Relaxed structures from a DFT study of interstitial H near the interface of SiO2 on 4H-SiC(1-100)

They can include metastable forms and reference structures, such as a clean host or a free molecule. Learned potentials proposed many of the starting structures, and made any amorphous part.

A periodic cell (C80H5O69Si112, charge -1), relaxed in r2SCAN:
266
Lattice="12.3112 0 0 0 10.0772 0 -0.1149 0.7693 25.09" pbc="T T T"
Si 1.584 5.208 0.223
Si 7.654 5.161 0.201
Si 4.564 5.28 0.19
C 1.533 7.143 0.22
C 7.787 7.067 0.222
C 4.641 7.203 0.184
H 3.064 10.038 0.194
Si 10.797 5.129 0.339
C 10.773 7.023 0.368
Si 3.062 2.782 1.138
C 0.046 4.522 1.145
C 9.195 4.535 1.132
C 6.12 4.578 1.085
Si 3.082 7.751 1.13
Si 6.19 7.776 1.07
Si 0.031 2.642 1.155
Si 6.126 2.695 1.161
Si 9.222 2.691 1.235
C 3.091 4.67 1.22
Si 0.018 7.732 1.166
Si 9.248 7.75 1.202
C 3.071 9.623 1.212
C 9.224 9.646 1.19
C 12.271 9.618 1.197
C 6.201 9.657 1.178
Si 1.53 0.192 2.047
Si 4.621 0.204 2.032
C 4.591 2.097 2.039
Si 7.698 0.189 2.098
Si 10.762 0.176 2.095
C 1.556 2.079 2.06
C 7.673 2.084 2.086
C 10.781 2.071 2.078
Si 0.018 5.188 2.923
Si 6.145 5.214 2.888
Si 9.217 5.204 2.916
C 0.008 7.09 2.939
C 3.082 7.136 2.932
C 6.178 7.115 2.872
Si 3.08 5.246 2.954
C 9.238 7.102 2.956
Si 1.54 2.7 3.824
Si 4.604 2.707 3.812
Si 7.685 2.703 3.839
Si 10.776 2.697 3.835
C 4.62 4.599 3.828
C 7.681 4.591 3.816
C 10.767 4.585 3.813
Si 1.542 7.74 3.824
Si 4.629 7.749 3.79
Si 7.694 7.732 3.817
Si 10.782 7.723 3.832
C 1.527 9.628 3.833
C 4.624 9.636 3.819
C 1.542 4.59 3.851
C 7.699 9.62 3.858
C 10.767 9.613 3.859
Si -0.002 0.179 4.726
Si 3.075 0.18 4.703
Si 6.152 0.184 4.714
Si 9.235 0.177 4.737
C -0.003 2.076 4.726
C 3.073 2.076 4.715
C 6.146 2.078 4.709
C 9.234 2.075 4.728
Si 1.529 5.221 5.617
Si 4.615 5.224 5.592
Si 7.687 5.222 5.591
Si 10.766 5.219 5.592
C 1.534 7.116 5.616
C 4.622 7.121 5.585
C 7.692 7.115 5.6
C 10.772 7.111 5.613
Si -0.013 2.703 6.49
Si 3.066 2.702 6.478
Si 6.15 2.701 6.469
Si 9.235 2.702 6.497
C -0.02 4.592 6.506
C 3.076 4.593 6.505
C 6.147 4.59 6.479
C 9.231 4.592 6.489
Si -0.008 7.738 6.505
Si 3.08 7.738 6.487
Si 6.156 7.742 6.479
Si 9.232 7.739 6.493
C -0.008 9.626 6.507
C 3.069 9.627 6.489
C 6.154 9.629 6.492
C 9.237 9.628 6.512
C 4.612 2.075 7.34
C 1.519 2.076 7.369
C 7.689 2.077 7.367
C 10.772 2.085 7.409
Si 1.528 10.259 7.38
Si 4.61 10.257 7.361
Si 7.694 10.26 7.377
Si 10.773 10.263 7.401
Si 6.142 5.222 8.242
Si -0.032 5.223 8.285
Si 3.072 5.22 8.286
Si 9.228 5.225 8.266
C -0.021 7.116 8.296
C 3.079 7.115 8.279
C 6.162 7.114 8.256
C 9.229 7.119 8.275
Si 1.505 2.695 9.133
Si 4.612 2.702 9.088
Si 7.683 2.705 9.131
C 7.675 4.593 9.11
C 4.613 9.614 9.133
Si 10.768 2.711 9.193
C 1.507 4.586 9.156
C 4.625 4.592 9.179
C 10.743 4.603 9.218
Si 1.53 7.741 9.159
Si 4.638 7.729 9.15
Si 7.693 7.746 9.158
Si 10.747 7.746 9.189
C 1.519 9.627 9.164
C 7.697 9.631 9.154
C 10.773 9.635 9.184
C 3.07 2.045 9.924
C 6.128 2.068 9.971
C 9.214 2.078 10.035
Si 3.076 10.225 10.017
Si 6.145 10.261 10.003
C 0.002 2.096 10.116
Si -0.007 10.269 10.088
Si 9.232 10.272 10.053
Si 1.497 5.234 10.918
Si 7.66 5.233 10.855
C 1.531 7.125 10.939
C 4.675 7.112 10.942
C 7.693 7.132 10.947
Si 4.659 5.218 10.991
Si 10.73 5.257 11.022
C 10.723 7.15 11.002
Si 3.049 2.699 11.619
Si 6.081 2.675 11.723
Si 9.223 2.686 11.805
C 3.043 4.587 11.754
C 9.133 4.562 11.789
Si 3.119 7.695 11.787
Si -0.017 7.764 11.815
Si 6.185 7.799 11.839
C 3.085 9.567 11.807
C 6.15 9.674 11.772
C 9.231 9.692 11.844
Si -0.003 2.754 11.929
C 6.218 4.548 11.869
C -0.032 4.649 11.922
Si 9.187 7.815 11.885
C -0.009 9.626 11.887
C 4.527 2.089 12.602
C 7.617 2.115 12.642
C 1.622 2.05 12.651
C 10.749 2.087 12.723
Si 1.575 10.224 12.694
Si 4.603 10.275 12.663
Si 7.66 10.327 12.681
Si 10.77 10.291 12.791
O 8.703 4.944 13.161
O 3.279 6.923 13.244
O -0.058 7.106 13.318
Si 7.16 4.446 13.538
Si 2.984 5.331 13.462
O 6.389 7.49 13.469
O 8.979 7.561 13.52
Si 0.076 5.503 13.603
H 10.684 2.474 13.75
O 7.32 2.832 13.897
O 2.13 2.52 13.954
Si 3.773 2.772 14.134
H 4.638 9.821 14.069
O 1.552 5.236 14.2
O 1.709 9.732 14.23
O 7.617 9.719 14.197
O 4.005 4.403 14.332
Si 7.658 8.088 14.346
O 10.809 9.819 14.36
O 11.319 5.074 14.733
O 6.653 5.112 14.886
O 4.199 2.079 15.502
O 2.763 7.762 15.746
Si 1.732 9.018 15.677
O 7.635 7.813 15.939
Si 11.162 9.417 15.894
O 0.211 8.529 15.967
Si 11.245 4.686 16.303
O 10.928 3.1 16.416
Si 6.063 5.186 16.389
O 5.043 6.446 16.407
O 9.93 8.682 16.601
O 11.478 0.633 16.784
Si 3.967 7.559 16.828
O 2.243 10.118 16.764
Si 4.139 2.863 16.924
O 5.421 3.822 16.971
O 2.881 3.87 17.038
O 0.372 4.956 17.019
O 10.028 5.46 17.015
O 4.595 9.065 17.083
Si 8.484 8.365 17.25
O 7.338 5.321 17.322
Si 11.622 2.06 17.45
O 0.856 2.468 17.674
Si 3.553 10.173 17.734
Si 1.447 3.978 17.768
O 4.115 1.605 17.949
Si 8.751 5.553 18.012
O 7.747 9.654 17.954
O 3.259 7.12 18.217
O 8.668 7.162 18.355
O 10.944 2.16 18.901
O 8.864 4.378 19.137
O 3.167 9.603 19.198
O 1.669 4.464 19.269
Si 7.971 10.234 19.495
Si 3.307 8.021 19.57
O 9.544 9.84 19.631
O 7.824 1.817 19.759
O 4.781 7.788 20.175
Si 8.502 3.272 20.308
O 11.671 8.263 20.331
O 2.032 7.615 20.439
Si 11.223 2.217 20.505
O 6.972 9.336 20.456
Si 1.098 4.46 20.796
Si 10.636 9.444 20.756
O 0.12 3.168 20.925
O 0.199 5.821 20.941
O 11.494 0.713 21.047
Si 0.551 7.389 21.045
O 9.837 2.805 21.092
Si 6.088 8.082 21.078
O 6.924 6.697 21.231
O 7.737 4.21 21.42
O 2.32 4.355 21.789
O 9.654 9.013 21.958
Si 7.785 5.669 22.163
O 9.231 6.45 22.323
O 0.615 7.899 22.564
O 5.517 8.359 22.55
H 4.116 3.399 22.716
Si 9.376 7.903 23.068
O 2.962 8.948 23.109
Si 3.074 4.288 23.306
Si 1.432 8.765 23.64
Si 4.49 8.925 23.64
O 7.346 5.475 23.723
O 0.789 10.281 23.684
O 4.2 5.498 23.784
O 4.981 10.492 23.768
O 7.668 0.894 23.871
O 10.518 0.855 23.901
O 1.679 5.288 23.887
O 8.008 8.243 23.918
H 10.707 5.488 24.015
O 10.66 8.119 24.039
Si 12.015 1.02 24.567
Si 6.19 1.121 24.569
Si 9.095 1.197 24.609
O 2.885 3.199 24.654
O -0.072 2.634 24.776
O 6.009 2.728 24.778
O 9.109 2.819 24.825

A periodic cell (C80H5O69Si112, charge +1), relaxed in r2SCAN:
266
Lattice="12.3112 0 0 0 10.0772 0 -0.1149 0.7693 25.09" pbc="T T T"
Si 7.631 5.18 0.197
Si 4.529 5.287 0.169
C 7.767 7.078 0.198
C 1.496 7.189 0.233
C 4.61 7.2 0.151
H 3.039 10.037 0.17
Si 1.492 5.3 0.307
Si 10.766 5.155 0.351
C 10.749 7.043 0.373
C 6.082 4.587 1.048
Si 0.002 2.664 1.149
Si 6.091 2.708 1.142
Si 3.033 2.791 1.115
C 9.162 4.555 1.134
Si 3.06 7.769 1.13
Si 6.162 7.775 1.055
C -0.002 4.544 1.17
C 3.042 4.683 1.182
Si 9.219 7.743 1.207
Si 12.294 7.763 1.184
C 3.048 9.637 1.193
C 12.242 9.645 1.186
C 6.173 9.662 1.154
C 9.194 9.655 1.178
Si 9.184 2.74 1.311
Si 1.509 0.201 2.045
Si 4.592 0.209 2.025
C 1.533 2.093 2.025
C 4.557 2.107 1.998
C 10.742 2.08 2.044
Si 7.659 0.191 2.097
Si 10.739 0.183 2.096
C 7.637 2.091 2.064
Si 6.112 5.227 2.881
Si 9.187 5.225 2.936
Si 3.051 5.258 2.948
C 3.058 7.145 2.915
C 6.153 7.125 2.85
C 12.291 7.109 2.941
Si 12.292 5.209 2.951
C 9.211 7.116 2.952
Si 1.519 2.715 3.816
Si 4.573 2.718 3.801
Si 7.652 2.715 3.845
Si 10.745 2.71 3.839
C 1.517 4.603 3.839
C 4.59 4.607 3.803
C 7.648 4.601 3.801
C 10.734 4.596 3.814
Si 7.664 7.741 3.819
Si 10.757 7.738 3.842
Si 1.52 7.753 3.828
Si 4.604 7.759 3.787
C 1.504 9.641 3.818
C 4.599 9.648 3.801
C 7.673 9.631 3.843
C 10.739 9.628 3.847
Si 3.051 0.19 4.703
Si 6.125 0.192 4.713
Si 9.207 0.187 4.739
Si 12.286 0.189 4.725
C 3.047 2.087 4.696
C 6.114 2.086 4.689
C 9.204 2.085 4.713
C 12.284 2.087 4.7
Si 1.509 5.232 5.62
Si 4.59 5.233 5.588
Si 7.66 5.233 5.595
Si 10.741 5.231 5.604
C 1.514 7.127 5.606
C 4.6 7.13 5.57
C 7.669 7.124 5.589
C 10.749 7.122 5.608
Si 3.044 2.711 6.475
Si 6.124 2.71 6.467
Si 9.211 2.712 6.499
Si 12.276 2.713 6.487
C 3.054 4.601 6.494
C 6.121 4.597 6.465
C 9.206 4.601 6.482
C 12.271 4.601 6.497
Si -0.028 7.748 6.508
Si 3.06 7.747 6.487
Si 9.209 7.749 6.496
Si 6.133 7.75 6.479
C -0.03 9.636 6.495
C 3.048 9.636 6.477
C 6.133 9.638 6.479
C 9.214 9.637 6.502
C 4.588 2.083 7.328
C 1.497 2.085 7.356
C 7.665 2.085 7.354
C 10.751 2.093 7.396
Si 1.508 10.267 7.38
Si 4.589 10.265 7.36
Si 7.672 10.268 7.378
Si 10.752 10.271 7.402
Si 6.122 5.229 8.241
C 6.144 7.122 8.244
Si 3.054 5.228 8.287
Si 9.209 5.234 8.27
Si 12.263 5.231 8.288
C -0.037 7.124 8.288
C 3.062 7.122 8.269
C 9.211 7.127 8.268
Si 1.487 2.703 9.134
Si 4.593 2.709 9.087
Si 7.664 2.712 9.13
C 7.656 4.599 9.1
Si 4.622 7.736 9.148
C 4.596 9.62 9.124
C 7.68 9.638 9.146
Si 10.752 2.719 9.194
C 1.49 4.593 9.152
C 4.608 4.598 9.169
C 10.728 4.61 9.213
Si 1.514 7.748 9.159
Si 7.675 7.753 9.157
Si 10.731 7.753 9.19
C 1.501 9.634 9.156
C 10.756 9.642 9.177
C 3.052 2.052 9.916
C 6.11 2.074 9.962
C 9.196 2.084 10.025
Si 3.06 10.231 10.015
Si 6.129 10.268 10.001
C -0.015 2.103 10.112
Si -0.023 10.276 10.091
Si 9.216 10.278 10.054
Si 1.483 5.239 10.925
Si 7.647 5.239 10.852
C 1.518 7.13 10.935
C 4.663 7.117 10.932
C 7.681 7.137 10.939
Si 4.647 5.223 10.989
Si 10.719 5.262 11.026
C 10.712 7.155 10.996
Si 3.035 2.702 11.619
Si 6.067 2.679 11.72
Si 9.209 2.689 11.802
C 3.033 4.591 11.75
C 9.121 4.565 11.779
Si 3.11 7.701 11.782
Si -0.03 7.769 11.816
Si 6.173 7.804 11.836
C 3.073 9.572 11.797
C 6.138 9.678 11.767
C 9.22 9.697 11.843
Si -0.015 2.758 11.936
C 6.207 4.553 11.861
C -0.046 4.654 11.933
Si 9.175 7.82 11.881
C -0.02 9.631 11.887
C 4.515 2.092 12.595
C 7.603 2.118 12.637
C 1.611 2.051 12.655
C 10.734 2.091 12.723
Si 1.568 10.223 12.696
Si 4.591 10.278 12.659
Si 7.647 10.33 12.682
Si 10.761 10.295 12.8
O 8.697 4.947 13.151
O 3.281 6.928 13.235
O 12.239 7.11 13.318
Si 7.154 4.451 13.529
Si 2.989 5.336 13.461
O 6.38 7.492 13.463
O 8.972 7.562 13.512
Si 0.079 5.512 13.623
H 10.664 2.483 13.748
O 7.306 2.837 13.889
O 2.122 2.524 13.955
Si 3.767 2.774 14.132
H 4.626 9.819 14.063
O 1.56 5.248 14.202
O 1.723 9.713 14.226
O 7.607 9.717 14.195
O 4.005 4.402 14.331
Si 7.652 8.086 14.34
O 10.819 9.828 14.372
O 11.373 5.097 14.805
O 6.649 5.126 14.87
O 4.205 2.069 15.492
O 2.79 7.735 15.748
Si 1.758 8.994 15.67
O 7.644 7.803 15.934
Si 11.183 9.405 15.899
O 0.232 8.515 15.966
O 11.019 3.094 16.449
Si 11.333 4.683 16.368
Si 6.109 5.156 16.39
O 5.077 6.406 16.466
O 9.95 8.665 16.607
O 11.506 0.608 16.816
Si 3.987 7.522 16.835
O 2.277 10.092 16.759
Si 4.199 2.832 16.921
O 5.489 3.778 16.965
O 2.955 3.853 17.085
O 0.451 4.93 17.131
O 10.127 5.448 17.108
O 4.624 9.021 17.102
Si 8.499 8.343 17.239
O 7.422 5.257 17.282
Si 11.694 2.034 17.467
O 0.932 2.422 17.721
Si 3.587 10.146 17.726
Si 1.534 3.926 17.826
O 4.172 1.569 17.943
Si 8.798 5.533 18.022
O 7.768 9.633 17.961
O 3.255 7.096 18.225
O 8.668 7.142 18.356
O 11.022 2.159 18.931
O 8.89 4.374 19.182
O 3.189 9.59 19.201
O 1.812 4.34 19.365
Si 8.021 10.195 19.491
Si 3.333 8.01 19.56
O 9.596 9.788 19.611
O 7.897 1.779 19.792
O 4.813 7.765 20.165
Si 8.577 3.234 20.317
O 11.69 8.148 20.347
Si 11.295 2.16 20.526
O 2.088 7.601 20.483
O 7.028 9.301 20.478
Si 10.683 9.377 20.727
Si 1.213 4.339 20.86
O 0.21 3.079 21.02
O 11.554 10.716 21.035
O 9.915 2.774 21.12
O 0.388 5.73 21.068
Si 0.611 7.337 21.067
Si 6.111 8.064 21.068
O 6.923 6.66 21.267
O 7.817 4.154 21.479
O 2.448 4.149 21.933
O 9.688 9.008 21.949
Si 7.824 5.645 22.153
O 9.252 6.445 22.339
O 5.512 8.352 22.541
O 0.608 7.896 22.576
Si 9.388 7.908 23.056
O 2.938 8.963 23.105
Si 2.752 4.512 23.476
Si 1.407 8.789 23.634
Si 4.473 8.931 23.606
O 4.105 5.423 23.75
O 7.408 5.393 23.734
O 0.775 10.309 23.676
O 4.955 10.507 23.735
O 7.643 0.928 23.839
O 10.502 0.901 23.888
O 1.467 5.425 23.901
O 8.012 8.266 23.902
H 10.682 5.497 24.031
H 8.463 3.305 24.124
O 10.653 8.149 24.05
Si 12.01 1.046 24.563
Si 6.152 1.121 24.558
Si 9.069 1.075 24.587
O 2.869 3.266 24.559
O 6.013 2.744 24.74
O -0.097 2.669 24.755
O 9.049 2.85 24.762

A periodic cell (C80H5O69Si112, charge +1), relaxed in r2SCAN:
266
Lattice="12.3112 0 0 0 10.0772 0 -0.1149 0.7693 25.09" pbc="T T T"
C 4.612 7.189 0.141
Si 7.644 5.164 0.184
Si 4.528 5.277 0.166
C 7.768 7.067 0.187
C 1.498 7.184 0.226
H 3.036 10.029 0.159
Si 10.768 5.147 0.338
Si 1.488 5.295 0.305
C 10.751 7.038 0.362
Si 6.169 7.758 1.046
Si -0.002 2.655 1.149
Si 3.027 2.787 1.108
C 9.167 4.544 1.119
C 6.088 4.586 1.05
Si 3.058 7.762 1.122
C 6.181 9.669 1.141
Si 6.115 2.741 1.239
Si 9.206 2.704 1.22
C 0.002 4.539 1.167
C 3.045 4.676 1.176
Si 9.225 7.753 1.192
Si 12.291 7.762 1.175
C 3.052 9.632 1.183
C 12.246 9.641 1.179
C 9.201 9.654 1.162
Si 1.507 0.195 2.036
Si 4.592 0.198 2.016
C 1.541 2.088 2.021
C 4.565 2.097 1.978
Si 7.685 0.189 2.089
Si 10.739 0.186 2.088
C 7.648 2.089 2.063
C 10.754 2.081 2.058
C 6.157 7.127 2.843
Si 6.121 5.231 2.889
Si 9.194 5.217 2.915
Si 12.293 5.205 2.944
Si 3.051 5.253 2.944
C 3.062 7.141 2.907
C 9.215 7.111 2.939
C 12.294 7.105 2.932
Si 1.521 2.71 3.811
Si 4.58 2.714 3.804
Si 7.665 2.712 3.841
Si 10.753 2.706 3.829
C 1.52 4.598 3.833
C 4.594 4.603 3.797
C 7.655 4.598 3.795
C 10.737 4.593 3.808
Si 1.52 7.748 3.821
Si 7.675 7.739 3.81
Si 10.758 7.734 3.833
Si 4.606 7.755 3.781
C 1.509 9.637 3.811
C 4.606 9.644 3.79
C 7.676 9.627 3.835
C 10.744 9.623 3.842
Si -0.023 0.186 4.719
Si 3.054 0.185 4.695
Si 6.132 0.188 4.707
Si 9.214 0.183 4.732
C -0.021 2.083 4.7
C 3.054 2.082 4.688
C 6.121 2.083 4.683
C 9.211 2.081 4.709
Si 1.511 5.228 5.614
Si 4.593 5.229 5.585
Si 7.667 5.229 5.589
Si 10.744 5.227 5.595
C 1.517 7.122 5.599
C 4.604 7.126 5.562
C 7.673 7.121 5.581
C 10.752 7.117 5.601
Si -0.03 2.708 6.482
Si 3.049 2.707 6.471
Si 6.129 2.706 6.463
Si 9.216 2.708 6.493
C 3.058 4.597 6.488
C 6.126 4.594 6.459
C 9.21 4.596 6.476
C 12.274 4.597 6.491
Si -0.026 7.743 6.501
Si 3.062 7.743 6.48
Si 6.138 7.747 6.472
Si 9.214 7.745 6.489
C -0.026 9.632 6.489
C 3.053 9.632 6.47
C 6.136 9.634 6.472
C 9.218 9.633 6.496
C 4.593 2.078 7.322
C 7.669 2.081 7.348
C 1.502 2.08 7.351
C 10.755 2.089 7.391
Si 1.511 10.263 7.373
Si 4.594 10.26 7.354
Si 7.676 10.264 7.371
Si 10.756 10.267 7.395
Si 6.126 5.225 8.235
C 6.147 7.117 8.237
Si 3.057 5.223 8.282
Si 9.213 5.229 8.264
Si 12.266 5.226 8.282
C -0.034 7.119 8.282
C 3.065 7.118 8.263
C 9.214 7.122 8.261
Si 1.491 2.698 9.129
Si 4.596 2.704 9.082
Si 7.667 2.708 9.125
C 1.493 4.588 9.147
C 7.659 4.595 9.094
Si 4.625 7.732 9.141
C 4.6 9.616 9.117
C 7.683 9.633 9.14
Si 10.755 2.714 9.188
C 4.611 4.593 9.163
C 10.731 4.605 9.207
Si 1.517 7.743 9.153
Si 7.679 7.748 9.15
Si 10.734 7.748 9.184
C 1.505 9.63 9.15
C 10.76 9.637 9.171
C 3.056 2.047 9.912
C 6.113 2.069 9.957
C 9.2 2.079 10.02
Si 3.063 10.226 10.01
Si 6.132 10.263 9.995
Si 9.22 10.273 10.048
C -0.012 2.098 10.106
Si -0.02 10.27 10.085
Si 7.649 5.234 10.846
Si 1.486 5.234 10.92
C 1.521 7.125 10.929
C 4.666 7.111 10.925
C 7.683 7.132 10.932
Si 4.65 5.218 10.983
Si 10.722 5.257 11.021
C 10.715 7.149 10.99
Si 3.038 2.697 11.613
Si 6.069 2.674 11.715
C 3.036 4.585 11.745
Si 9.212 2.683 11.797
C 9.124 4.56 11.774
Si 3.113 7.695 11.776
Si -0.028 7.763 11.811
Si 6.175 7.799 11.829
C 3.076 9.566 11.792
C 6.14 9.672 11.76
C 9.223 9.692 11.836
Si -0.013 2.753 11.93
C 6.209 4.547 11.856
C -0.043 4.648 11.929
Si 9.178 7.815 11.875
C -0.017 9.625 11.881
C 1.613 2.046 12.649
C 4.517 2.086 12.59
C 7.606 2.112 12.631
C 10.737 2.085 12.717
Si 1.57 10.218 12.69
Si 4.594 10.273 12.654
Si 7.65 10.324 12.676
Si 10.763 10.289 12.794
O 8.7 4.941 13.146
O 3.284 6.922 13.229
O 12.241 7.104 13.313
Si 7.157 4.445 13.524
Si 2.991 5.33 13.455
O 6.382 7.485 13.455
O 8.974 7.556 13.506
Si 0.08 5.506 13.62
H 10.667 2.477 13.742
O 2.123 2.519 13.949
O 7.309 2.831 13.884
Si 3.768 2.768 14.127
H 4.629 9.813 14.057
O 1.562 5.244 14.197
O 1.723 9.71 14.221
O 7.609 9.71 14.189
O 4.007 4.396 14.327
Si 7.653 8.08 14.333
O 10.82 9.822 14.366
O 11.376 5.091 14.804
O 6.65 5.119 14.866
O 4.201 2.061 15.488
O 2.79 7.729 15.736
Si 1.756 8.988 15.663
O 7.643 7.794 15.927
Si 11.182 9.397 15.893
O 0.231 8.508 15.959
O 11.018 3.085 16.446
Si 11.33 4.674 16.367
Si 6.106 5.148 16.384
O 5.073 6.397 16.458
O 9.949 8.655 16.599
O 11.503 0.599 16.812
Si 3.983 7.513 16.825
O 2.276 10.083 16.755
Si 4.197 2.823 16.917
O 5.487 3.769 16.959
O 2.954 3.845 17.085
O 0.448 4.92 17.131
O 10.122 5.435 17.107
O 4.622 9.011 17.097
Si 8.498 8.334 17.232
O 7.416 5.252 17.279
Si 11.692 2.024 17.465
O 0.931 2.411 17.715
Si 3.586 10.136 17.722
Si 1.531 3.915 17.824
O 4.171 1.559 17.939
Si 8.792 5.525 18.022
O 7.764 9.623 17.951
O 3.244 7.086 18.213
O 8.666 7.135 18.35
O 11.023 2.147 18.93
O 8.876 4.37 19.186
O 3.19 9.578 19.198
O 1.807 4.325 19.365
Si 3.331 7.996 19.55
Si 8.016 10.186 19.481
O 9.592 9.782 19.601
O 7.883 1.767 19.785
O 4.814 7.744 20.145
Si 8.559 3.224 20.316
O 11.695 8.142 20.333
Si 11.281 2.15 20.527
O 2.091 7.587 20.48
O 7.02 9.29 20.467
Si 10.675 9.362 20.719
Si 1.203 4.326 20.858
O 0.201 3.068 21.02
Si 6.112 8.044 21.047
O 11.535 10.705 21.038
O 9.902 2.771 21.11
O 0.386 5.722 21.065
Si 0.61 7.329 21.059
O 6.93 6.646 21.248
O 7.767 4.131 21.468
O 2.443 4.136 21.93
O 9.67 8.955 21.919
Si 7.797 5.616 22.158
O 9.223 6.399 22.389
O 5.501 8.327 22.52
O 0.606 7.89 22.568
Si 9.372 7.889 23.056
O 2.934 8.954 23.096
Si 2.746 4.502 23.471
Si 1.4 8.785 23.628
Si 4.465 8.897 23.588
O 4.12 5.391 23.748
O 7.289 5.379 23.721
O 0.783 10.307 23.673
O 4.97 10.482 23.711
O 7.665 0.914 23.821
O 10.511 0.887 23.875
O 1.475 5.425 23.896
O 7.987 8.249 23.887
H 6.445 3.318 24.001
H 10.713 5.493 24.02
O 10.642 8.14 24.038
Si 6.206 1.003 24.527
Si 12.004 1.044 24.552
Si 9.097 1.206 24.593
O 2.879 3.255 24.552
O 6.008 2.756 24.677
O -0.079 2.664 24.755
O 9.043 2.831 24.802
